Relaxed structures from a DFT study of these cases:
- an O vacancy with added S near the interface of monoclinic HfO2(001) on amorphous SiO2
- an O vacancy near the interface of monoclinic HfO2(001) on amorphous SiO2

They can include metastable forms and reference structures, such as a clean host or a free molecule. Learned potentials proposed many of the starting structures, and made any amorphous part.

A periodic cell (Hf50O177SSi39, charge +1, net moment 1 μB), relaxed in r2SCAN:
267
Lattice="11.4649 0 0 0.1224 11.5557 0 0 0 26.6217" pbc="T T T"
O 10.519 1.836 0.118
O 0.533 4.083 0.07
O 2.93 8.638 0.126
O 7.971 8.819 0.088
O 3.478 11.329 0.077
O 1.204 6.738 0.239
O 6.231 4.154 0.279
O 2.836 2.309 0.507
O 9.678 5.338 0.498
O 0.639 9.332 0.54
O 7.503 0.246 0.646
Hf 5.731 11.409 0.655
O 5.492 7.002 0.808
Hf 3.576 6.783 1.017
Hf 10.039 9.035 0.976
Hf 0.826 2.257 1.214
Hf 7.821 4.511 1.233
Hf 4.794 3.197 1.345
Hf 9.175 0.799 1.412
Hf 0.176 5.599 1.583
Hf 2.471 10.127 1.554
Hf 6.876 8.005 1.668
O 1.246 0.338 1.77
O 8.366 2.707 1.802
O 3.682 4.885 1.76
O 5.906 9.745 1.879
O 10.686 7.378 2.002
O 5.548 1.481 2.348
O 10.199 10.716 2.418
O 0.985 3.802 2.542
O 7.82 6.196 2.458
O 3.364 8.399 2.595
O 10.88 1.784 2.743
O 8.671 8.709 2.722
O 6.361 4.063 2.806
O 1.775 6.311 2.793
O 3.93 11.011 2.769
O 3.634 2.882 3.238
O 10.404 5.159 3.245
O 8.226 0.603 3.321
O 1.325 9.781 3.288
O 5.982 7.634 3.518
Hf 0.292 0.044 3.649
Hf 7.22 2.344 3.671
Hf 2.713 4.647 3.677
Hf 9.568 7.016 3.707
Hf 4.92 9.396 3.741
Hf 4.061 1.089 4.018
Hf 10.943 3.39 4.144
Hf 1.857 7.97 4.124
Hf 8.753 10.336 4.101
Hf 6.402 5.728 4.151
O 2.017 0.852 4.394
O 8.931 3.124 4.468
O 4.402 5.463 4.452
O 6.737 10.096 4.451
O 11.308 7.614 4.557
O 5.959 1.358 5.04
O 1.398 3.688 5.089
O 8.302 5.978 5.107
O 10.64 10.599 5.058
O 3.739 8.3 5.167
O 11.227 1.519 5.336
O 4.452 10.774 5.346
O 6.676 3.836 5.364
O 2.151 6.145 5.39
O 9.034 8.439 5.376
O 3.692 2.076 5.922
O 1.461 9.018 5.928
O 10.59 4.418 5.975
O 8.384 11.283 5.985
O 6.05 6.637 6.057
Hf 1.683 1.803 6.259
Hf 8.565 4.114 6.315
Hf 4.021 6.437 6.347
Hf 10.944 8.706 6.325
Hf 6.373 11.019 6.282
Hf 9.999 0.477 6.71
Hf 5.417 2.809 6.696
Hf 0.869 5.155 6.742
Hf 3.198 9.717 6.731
Hf 7.782 7.41 6.77
O 8.967 2.236 7.022
O 2.19 11.489 7.004
O 4.44 4.586 7.084
O 6.799 9.185 7.101
O 11.423 6.961 7.226
O 6.34 1.108 7.67
O 1.756 3.442 7.678
O 8.683 5.73 7.74
O 10.987 10.337 7.663
O 4.103 8.033 7.771
O 0.201 1.376 7.938
O 4.892 10.6 7.932
O 7.109 3.716 7.966
O 2.551 6.018 8.009
O 9.435 8.267 8.066
O 2.121 9.39 8.539
O 9.03 0.212 8.641
O 4.441 2.528 8.566
O 11.347 4.883 8.599
O 6.772 7.136 8.681
Hf 1.196 11.195 8.85
Hf 8.039 1.993 8.888
Hf 3.45 4.309 8.924
Hf 5.761 8.893 8.944
Hf 10.353 6.612 9.056
Hf 4.915 0.674 9.254
Hf 0.274 3.033 9.284
Hf 7.239 5.301 9.37
Hf 2.614 7.617 9.435
Hf 9.461 9.88 9.377
O 2.865 0.398 9.542
O 9.717 2.885 9.53
O 5.216 5.043 9.787
O 7.457 9.655 9.759
O 0.621 7.205 10.002
O 2.164 3.279 10.248
O 11.352 10.249 10.223
O 6.793 0.928 10.306
O 9.062 5.582 10.342
O 4.511 7.856 10.394
O 0.6 1.159 10.55
O 7.433 3.447 10.552
O 2.942 5.695 10.584
O 5.19 10.341 10.554
O 9.83 8.074 10.852
O 4.538 1.642 11.073
O 2.178 8.883 11.13
O 11.369 4.044 11.159
O 9.068 10.848 11.238
Hf 2.576 1.376 11.323
Hf 9.324 3.823 11.518
Hf 4.859 6.024 11.548
O 6.846 6.253 11.521
Hf 10.622 0.189 11.637
Hf 7.102 10.561 11.67
O 9.648 1.88 11.819
Hf 0.284 8.281 11.758
Hf 6.349 2.298 11.861
Hf 3.859 9.617 11.928
Hf 1.639 4.666 11.959
O 2.75 11.235 12.271
O 5.192 3.987 12.395
Hf 8.482 7.156 12.448
O 7.509 8.864 12.464
O 1.608 6.819 12.553
O 2.671 2.973 12.76
O 11.415 10.24 12.774
O 7.348 0.709 13.018
O 9.457 5.127 13.043
O 4.044 7.807 13.006
O 7.822 3.115 13.145
O 5.335 10.734 13.11
O 3.485 5.365 13.2
O 10.632 7.223 13.288
Si 4.093 3.391 13.488
O 4.987 1.882 13.585
O 0.558 4.811 13.614
Si 2.868 6.831 13.587
S 10.356 1.467 14.037
Si 8.248 1.762 13.951
Si 10.711 5.665 13.953
Si 4.923 0.335 14.217
O 1.349 8.973 14.182
Si 0.308 10.241 14.342
O 8.064 6.958 14.402
O 3.433 0.213 14.782
O 3.88 3.638 15.036
O 10.423 9.897 15.124
O 2.559 7.025 15.174
O 1.114 11.335 15.214
O 5.861 0.259 15.517
O 7.836 1.848 15.517
O 10.549 5.439 15.553
Si 1.859 8.406 15.646
Si 2.595 11.151 15.893
Si 8.06 7.117 15.995
O 2.865 9.562 16.151
Si 6.571 1.393 16.434
O 6.619 7.619 16.492
O 9.196 8.165 16.51
O 0.517 8.369 16.535
Si 10.487 9.081 16.529
Si 4.282 3.571 16.587
O 5.617 2.665 16.74
O 8.446 5.798 16.894
O 4.481 5.107 17.002
Si 10.007 5.404 17.095
O 2.658 0.324 17.285
O 3.044 2.935 17.406
O 4.312 7.705 17.601
O 10.431 10.115 17.741
O 6.989 0.711 17.827
Si 5.849 8.243 17.757
O 6.139 9.828 17.778
O 10.966 6.462 17.891
O 2.21 6.118 17.979
Si 3.824 6.198 17.998
O 10.093 4.104 18.096
Si 2.668 1.614 18.253
Si 6.861 10.932 18.729
Si 0.83 6.3 18.817
O 1.186 1.721 18.851
O 6.352 7.701 19.206
Si 9.933 10.46 19.24
O 8.315 10.483 19.298
O 3.808 1.415 19.361
O 4.468 5.853 19.441
O 10.483 0.312 19.623
Si 10.588 4.169 19.679
O 0.532 4.987 19.716
O 1.023 7.624 19.693
O 5.825 11.196 19.938
Si 0.15 1.376 20.048
Si 5.817 6.469 20.1
O 7.029 5.418 20.223
O 10.531 9.331 20.234
O 10.81 2.729 20.346
Si 4.644 0.701 20.544
O 1.659 10.023 20.504
O 9.522 4.911 20.638
Si 0.555 8.824 20.634
O 1.015 0.876 21.331
O 5.562 1.814 21.258
Si 8.098 4.997 21.368
O 3.663 11.529 21.501
O 5.36 6.893 21.596
Si 2.09 11.141 21.621
O 7.593 3.546 21.951
O 5.091 4.248 22.021
Si 6.086 2.985 22.224
O 0.527 8.342 22.174
O 8.161 6.147 22.539
Si 4.969 5.737 22.658
O 1.726 10.505 23.08
O 3.494 5.878 23.228
Si 0.753 9.248 23.488
O 5.99 2.359 23.728
O 5.989 5.832 23.911
Si 7.4 6.591 23.92
O 10.795 9.762 24.023
O 7.153 8.161 24.209
O 10.167 0.677 24.329
O 11.174 3.001 24.435
O 1.772 4.518 24.419
O 8.304 10.415 24.504
O 3.526 1.421 24.569
Si 3.239 5.12 24.641
O 1.38 8.339 24.651
Si 4.836 2.383 24.841
O 10.823 5.559 24.751
Si 9.83 10.756 24.823
O 4.234 3.869 24.946
Si 0.35 4.341 25.075
Si 11.098 1.614 25.211
O 8.242 6.027 25.188
Si 7.302 9.39 25.27
O 1.146 1.108 25.678
Si 9.747 6.247 25.739
O 5.975 10.182 25.709
O 3.452 6.141 25.815
Si 2.782 1.102 25.971
O 10.189 7.754 26.008
Si 1.425 8.216 26.244
O 5.285 1.806 26.312
O 9.999 10.78 26.443

A periodic cell (Hf50O177SSi39, charge +3, net moment 1 μB), relaxed in r2SCAN:
267
Lattice="11.4649 0 0 0.1224 11.5557 0 0 0 26.6217" pbc="T T T"
O 0.564 4.047 0.03
O 3.494 11.271 0.05
O 10.537 1.794 0.109
O 8.085 8.768 0.057
O 2.901 8.479 0.153
O 6.309 4.104 0.31
O 2.864 2.257 0.537
O 9.709 5.28 0.461
O 0.669 9.319 0.488
O 7.526 0.241 0.602
O 5.589 7.037 0.594
Hf 5.762 11.383 0.663
Hf 10.087 9.032 1.009
Hf 3.761 6.801 1.132
Hf 0.85 2.206 1.198
Hf 7.892 4.457 1.263
Hf 9.195 0.754 1.389
Hf 4.847 3.154 1.353
Hf 2.489 10.086 1.532
Hf 0.175 5.53 1.563
Hf 6.936 7.966 1.629
O 1.279 0.288 1.772
O 8.437 2.657 1.847
O 3.89 4.911 1.864
O 6.002 9.717 1.902
O 10.724 7.336 1.996
O 5.578 1.443 2.352
O 7.844 6.169 2.442
O 10.23 10.665 2.403
O 1.013 3.774 2.519
O 3.41 8.376 2.583
O 10.922 1.73 2.743
O 1.823 6.289 2.662
O 8.703 8.658 2.724
O 3.972 10.959 2.746
O 6.436 3.999 2.843
O 3.63 2.835 3.214
O 10.379 5.077 3.168
O 8.217 0.521 3.268
O 1.337 9.723 3.25
O 5.903 7.524 3.389
Hf 0.329 0.003 3.65
Hf 7.274 2.28 3.691
Hf 2.75 4.612 3.651
Hf 9.597 6.965 3.703
Hf 4.968 9.361 3.729
Hf 4.089 1.054 4.005
Hf 10.974 3.338 4.139
Hf 6.424 5.679 4.148
Hf 1.87 7.931 4.103
Hf 8.784 10.299 4.101
O 2.054 0.783 4.4
O 4.432 5.368 4.502
O 6.782 9.974 4.498
O 8.981 2.981 4.562
O 11.338 7.535 4.561
O 5.976 1.321 5.036
O 10.659 10.557 5.045
O 1.416 3.642 5.076
O 8.317 5.939 5.09
O 3.752 8.264 5.139
O 11.268 1.48 5.341
O 2.165 6.098 5.343
O 4.496 10.738 5.334
O 6.733 3.8 5.402
O 9.077 8.4 5.385
O 3.718 2.071 5.895
O 10.608 4.464 5.891
O 1.48 8.995 5.889
O 8.399 11.373 5.906
O 6.06 6.676 6.003
Hf 1.719 1.761 6.255
Hf 8.612 4.08 6.342
Hf 4.036 6.407 6.33
Hf 10.976 8.66 6.334
Hf 6.406 10.992 6.283
Hf 10.024 0.437 6.716
Hf 5.439 2.784 6.696
Hf 0.881 5.099 6.726
Hf 3.218 9.684 6.711
Hf 7.796 7.388 6.765
O 2.246 11.469 7.018
O 4.508 4.587 7.115
O 6.882 9.194 7.145
O 9.211 2.324 7.263
O 11.475 6.914 7.257
O 11.006 10.312 7.63
O 6.376 1.099 7.672
O 1.766 3.404 7.679
O 8.68 5.712 7.726
O 4.109 8.01 7.748
O 4.917 10.573 7.921
O 0.228 1.324 7.953
O 7.163 3.652 8.002
O 2.551 5.978 7.993
O 9.472 8.218 8.082
O 8.904 0.093 8.519
O 4.428 2.495 8.539
O 11.214 4.726 8.531
O 2.103 9.343 8.499
O 6.756 7.09 8.649
Hf 8.05 1.91 8.931
Hf 3.487 4.299 8.916
Hf 5.766 8.862 8.937
Hf 1.233 11.165 8.861
Hf 10.385 6.562 9.053
Hf 4.896 0.654 9.244
Hf 0.332 2.954 9.3
Hf 7.263 5.273 9.371
Hf 2.601 7.599 9.425
Hf 9.426 9.844 9.385
O 2.895 0.334 9.594
O 5.251 4.993 9.813
O 7.448 9.547 9.829
O 0.615 7.162 10.029
O 9.778 2.162 10.201
O 2.16 3.279 10.224
O 11.263 10.381 10.184
O 6.748 0.924 10.294
O 9.121 5.452 10.304
O 4.5 7.839 10.365
O 0.709 1.138 10.508
O 7.514 3.419 10.551
O 2.975 5.688 10.559
O 5.182 10.325 10.556
O 9.832 8.094 10.875
O 4.527 1.669 11.054
O 11.38 4.074 11.078
O 2.142 8.919 11.087
O 8.968 11.025 11.164
Hf 2.575 1.365 11.385
Hf 10.525 0.403 11.492
Hf 4.895 6.049 11.532
O 6.888 6.294 11.493
Hf 9.382 3.814 11.581
Hf 7.049 10.536 11.67
Hf 6.313 2.303 11.828
Hf 0.273 8.323 11.792
Hf 1.662 4.701 11.913
Hf 3.829 9.64 11.925
O 2.733 11.237 12.32
O 5.267 4.034 12.413
O 1.606 6.833 12.517
Hf 8.463 7.204 12.535
O 7.541 8.927 12.562
O 11.329 10.42 12.641
O 2.715 3.035 12.736
O 7.189 0.641 13.001
O 8.043 2.892 12.997
O 4.046 7.825 12.967
O 9.404 5.165 13.052
O 5.237 10.734 13.142
O 3.494 5.393 13.164
S 10.901 2.255 13.311
O 10.608 7.237 13.303
Si 4.127 3.461 13.49
O 0.521 4.817 13.535
Si 2.87 6.856 13.55
O 9.736 0.941 13.557
O 5.002 1.933 13.565
Si 8.216 1.548 13.895
Si 10.69 5.678 13.951
O 1.203 9.026 14.025
Si 4.881 0.383 14.221
Si 0.204 10.346 14.209
O 7.987 6.973 14.445
O 3.391 0.42 14.802
O 3.966 3.758 15.029
O 10.339 9.983 15.019
O 1.03 11.446 15.039
O 2.491 7.109 15.101
O 5.845 0.299 15.5
O 7.929 1.736 15.454
O 10.548 5.424 15.534
Si 1.768 8.499 15.505
Si 2.478 11.265 15.788
O 2.79 9.667 15.932
Si 8.021 7.169 16.044
Si 6.613 1.406 16.407
O 0.456 8.469 16.424
Si 10.431 9.188 16.443
O 9.163 8.243 16.465
Si 4.364 3.613 16.583
O 6.6 7.658 16.594
O 5.741 2.746 16.65
O 8.456 5.849 16.902
O 4.52 5.126 17.091
Si 10.013 5.444 17.084
O 2.42 0.343 17.235
O 3.135 2.89 17.327
O 4.255 7.749 17.586
O 10.399 10.233 17.642
O 7.001 0.748 17.808
O 10.971 6.524 17.836
Si 5.779 8.313 17.816
O 6.09 9.898 17.809
O 2.176 6.096 17.931
Si 3.783 6.24 18.014
O 10.105 4.145 18.072
Si 2.636 1.626 18.195
Si 6.869 10.984 18.742
O 1.199 1.896 18.849
Si 0.817 6.35 18.786
Si 9.952 10.544 19.168
O 3.794 1.31 19.254
O 6.202 7.827 19.309
O 8.335 10.532 19.268
O 10.511 0.393 19.546
O 4.339 5.969 19.509
O 1.07 7.698 19.611
Si 10.546 4.231 19.669
O 0.462 5.091 19.741
Si 0.149 1.474 20.011
O 5.892 11.288 19.991
O 10.571 9.4 20.131
Si 5.678 6.578 20.187
O 6.894 5.527 20.256
O 10.78 2.801 20.351
Si 4.625 0.745 20.517
O 1.685 10.096 20.454
O 9.407 4.945 20.561
Si 0.587 8.893 20.552
O 5.428 1.952 21.217
O 1.014 0.954 21.285
Si 8.011 5.063 21.33
O 3.535 0.031 21.499
Si 2.079 11.218 21.575
O 5.237 6.957 21.706
O 7.462 3.64 21.932
O 4.917 4.325 22.129
O 0.544 8.399 22.095
Si 5.963 3.081 22.219
O 8.164 6.197 22.511
Si 4.91 5.807 22.792
O 1.667 10.598 23.032
Si 0.761 9.293 23.413
O 3.531 6.038 23.561
O 5.928 2.428 23.72
Si 7.425 6.601 23.899
O 6.039 5.809 23.951
O 10.787 9.681 24.025
O 7.16 8.164 24.195
O 10.209 0.612 24.313
O 1.785 4.403 24.346
O 11.179 2.922 24.408
O 8.308 10.415 24.508
O 3.522 1.464 24.586
O 1.485 8.434 24.568
O 10.808 5.455 24.665
Si 3.163 5.079 24.803
Si 9.845 10.709 24.807
Si 4.832 2.413 24.877
Si 0.359 4.262 25.019
O 4.241 3.905 25.143
Si 11.12 1.552 25.203
O 8.281 6.064 25.172
Si 7.335 9.365 25.265
O 1.167 1.073 25.707
Si 9.791 6.157 25.689
O 6.006 10.107 25.767
Si 2.806 1.07 25.978
O 10.278 7.68 25.992
O 3.012 5.946 26.137
Si 1.421 8.22 26.141
O 5.306 1.774 26.319
O 10.02 10.733 26.434
O 0.827 6.74 26.547

A periodic cell (Hf50O177SSi39, charge +1, net moment 1 μB), relaxed in r2SCAN:
267
Lattice="11.4649 0 0 0.1224 11.5557 0 0 0 26.6217" pbc="T T T"
O 10.516 1.831 0.114
O 0.538 4.071 0.062
O 2.929 8.621 0.112
O 7.976 8.818 0.09
O 3.48 11.321 0.076
O 1.194 6.728 0.23
O 6.236 4.14 0.294
O 2.836 2.301 0.496
O 9.677 5.327 0.491
O 0.64 9.32 0.525
O 7.503 0.269 0.592
Hf 5.738 11.406 0.636
O 5.494 7.016 0.771
Hf 3.585 6.775 1.009
Hf 10.044 9.018 0.973
Hf 0.824 2.24 1.211
Hf 7.829 4.499 1.244
Hf 4.787 3.18 1.335
Hf 9.17 0.783 1.395
Hf 2.468 10.108 1.546
Hf 0.171 5.583 1.575
Hf 6.872 7.999 1.662
O 1.25 0.325 1.771
O 8.384 2.699 1.826
O 3.702 4.884 1.777
O 5.919 9.752 1.885
O 10.689 7.364 2.009
O 5.535 1.465 2.329
O 10.191 10.703 2.409
O 0.976 3.787 2.539
O 7.807 6.187 2.455
O 3.356 8.383 2.585
O 10.876 1.76 2.738
O 8.67 8.687 2.725
O 6.371 4.038 2.827
O 1.764 6.288 2.795
O 3.916 10.986 2.779
O 3.607 2.856 3.216
O 10.358 5.118 3.209
O 8.18 0.562 3.265
O 1.306 9.754 3.271
O 5.951 7.606 3.493
Hf 0.286 0.022 3.645
Hf 7.223 2.316 3.674
Hf 2.707 4.629 3.675
Hf 9.563 6.993 3.708
Hf 4.917 9.382 3.74
Hf 4.051 1.075 4.01
Hf 10.933 3.371 4.136
Hf 1.845 7.953 4.117
Hf 8.748 10.326 4.09
Hf 6.395 5.715 4.154
O 2.014 0.812 4.406
O 8.932 3.017 4.542
O 4.398 5.416 4.473
O 6.738 10.046 4.476
O 11.3 7.571 4.573
O 5.94 1.349 5.03
O 10.624 10.578 5.048
O 1.381 3.662 5.088
O 8.29 5.96 5.106
O 3.723 8.283 5.155
O 11.228 1.499 5.333
O 6.689 3.82 5.398
O 2.142 6.116 5.393
O 9.034 8.425 5.39
O 4.46 10.758 5.352
O 3.682 2.087 5.905
O 10.572 4.463 5.904
O 1.448 9.013 5.913
O 8.365 11.385 5.909
O 6.033 6.656 6.037
Hf 1.678 1.773 6.259
Hf 8.574 4.095 6.338
Hf 4.007 6.417 6.346
Hf 10.941 8.67 6.339
Hf 6.374 11.01 6.286
Hf 9.993 0.455 6.707
Hf 5.407 2.792 6.701
Hf 0.847 5.108 6.737
Hf 3.188 9.701 6.726
Hf 7.77 7.394 6.774
O 2.22 11.488 7.033
O 4.464 4.588 7.119
O 6.84 9.198 7.133
O 9.155 2.328 7.233
O 11.436 6.92 7.256
O 10.97 10.329 7.636
O 6.339 1.111 7.669
O 1.741 3.414 7.69
O 8.655 5.715 7.739
O 4.084 8.015 7.755
O 0.196 1.342 7.934
O 4.891 10.581 7.939
O 7.131 3.663 8.007
O 2.525 5.983 8.016
O 9.444 8.224 8.083
O 8.881 0.111 8.514
O 11.175 4.728 8.519
O 2.089 9.354 8.508
O 4.397 2.501 8.553
O 6.735 7.094 8.661
Hf 8.032 1.93 8.934
Hf 3.447 4.294 8.93
Hf 5.747 8.867 8.941
Hf 1.192 11.172 8.873
Hf 10.355 6.562 9.063
Hf 4.861 0.666 9.267
Hf 0.292 2.96 9.307
Hf 7.244 5.272 9.388
Hf 2.587 7.607 9.425
Hf 9.42 9.869 9.371
O 2.869 0.327 9.624
O 5.228 4.982 9.825
O 7.437 9.539 9.821
O 0.6 7.186 9.997
O 9.79 2.236 10.124
O 2.121 3.255 10.239
O 11.259 10.296 10.193
O 6.729 0.933 10.284
O 9.089 5.462 10.328
O 4.488 7.826 10.362
O 0.663 1.082 10.46
O 7.505 3.421 10.565
O 2.952 5.669 10.572
O 5.177 10.322 10.566
O 9.803 8.057 10.871
O 11.378 4.214 11.039
O 4.501 1.652 11.094
O 2.136 8.935 11.073
O 8.947 11.039 11.128
Hf 2.507 1.381 11.408
Hf 4.88 6.05 11.531
O 6.871 6.301 11.499
Hf 10.515 0.369 11.582
Hf 9.414 3.788 11.589
Hf 7.046 10.518 11.666
Hf 6.324 2.283 11.846
Hf 0.262 8.331 11.755
Hf 3.801 9.667 11.924
Hf 1.655 4.701 11.954
O 2.7 11.251 12.346
O 5.317 4.038 12.457
O 1.627 6.875 12.491
Hf 8.483 7.19 12.498
O 7.565 8.914 12.566
O 11.351 10.335 12.625
O 2.774 3.065 12.731
O 8.155 2.764 12.949
O 7.107 0.616 12.988
S 11.252 2.32 13.044
O 4.046 7.874 12.972
O 9.447 5.141 13.07
O 3.523 5.436 13.167
O 5.203 10.703 13.166
O 10.606 7.257 13.299
O 9.653 0.599 13.531
Si 4.17 3.444 13.5
Si 2.876 6.891 13.538
O 5.015 1.926 13.595
O 0.6 4.95 13.611
Si 8.303 1.391 13.845
Si 10.705 5.71 13.971
O 1.23 9.041 14.06
Si 4.879 0.369 14.224
Si 0.187 10.338 14.208
O 8.062 6.948 14.443
O 3.385 0.428 14.81
O 3.964 3.748 15.036
O 10.358 9.904 15.037
O 1.008 11.444 15.042
O 2.531 7.128 15.105
O 7.944 1.666 15.399
O 5.823 0.268 15.521
Si 1.792 8.505 15.519
O 10.549 5.441 15.561
Si 2.458 11.279 15.782
Si 8.067 7.137 16.035
O 2.785 9.689 15.983
Si 6.65 1.378 16.367
O 6.622 7.628 16.526
O 9.19 8.207 16.528
O 0.491 8.411 16.454
Si 10.472 9.136 16.461
O 5.792 2.736 16.622
Si 4.417 3.603 16.571
O 8.473 5.83 16.939
O 4.574 5.129 17.051
Si 10.034 5.425 17.114
O 2.378 0.386 17.221
O 3.212 2.899 17.378
O 4.312 7.744 17.601
O 10.467 10.2 17.649
O 7.029 0.734 17.79
Si 5.852 8.281 17.775
O 6.178 9.86 17.783
O 11.013 6.484 17.878
O 2.24 6.088 17.961
Si 3.85 6.223 18.001
O 10.125 4.126 18.115
Si 2.693 1.619 18.208
Si 6.933 10.963 18.715
Si 0.871 6.312 18.809
O 1.298 1.913 18.94
O 3.867 1.22 19.222
O 6.34 7.754 19.234
Si 10.022 10.524 19.167
O 8.404 10.544 19.257
O 10.606 0.363 19.544
O 4.458 5.913 19.468
Si 10.609 4.195 19.701
O 0.543 5.029 19.742
O 1.099 7.646 19.665
O 5.947 11.207 19.974
Si 0.224 1.442 20.058
Si 5.814 6.515 20.121
O 10.615 9.378 20.143
O 7.024 5.459 20.223
O 10.831 2.76 20.384
Si 4.69 0.676 20.498
O 1.733 10.04 20.491
O 9.518 4.929 20.64
Si 0.617 8.852 20.593
O 5.522 1.883 21.164
O 1.061 0.887 21.339
Si 8.09 5.011 21.36
O 3.716 11.543 21.494
O 5.367 6.927 21.625
Si 2.141 11.153 21.617
O 7.572 3.557 21.925
O 5.077 4.278 22.01
O 0.541 8.374 22.136
Si 6.06 3.003 22.18
O 8.157 6.145 22.545
Si 4.964 5.758 22.667
O 1.765 10.505 23.071
O 3.487 5.895 23.237
Si 0.776 9.255 23.466
O 5.953 2.333 23.668
O 5.983 5.827 23.922
Si 7.396 6.582 23.925
O 10.821 9.769 24.011
O 7.152 8.152 24.212
O 10.161 0.671 24.328
O 11.171 2.991 24.429
O 1.768 4.5 24.401
O 8.317 10.395 24.496
O 3.509 1.405 24.555
Si 3.233 5.104 24.63
O 1.384 8.329 24.631
O 10.823 5.548 24.745
Si 4.824 2.365 24.808
Si 9.84 10.744 24.816
O 4.234 3.855 24.917
Si 0.349 4.33 25.067
Si 11.095 1.606 25.208
O 8.24 6.016 25.19
Si 7.309 9.381 25.267
O 1.141 1.097 25.681
Si 9.746 6.235 25.733
O 5.979 10.169 25.701
O 3.438 6.101 25.825
Si 2.78 1.09 25.965
O 10.186 7.743 26.002
Si 1.424 8.202 26.226
O 5.28 1.799 26.283
O 10.004 10.765 26.437
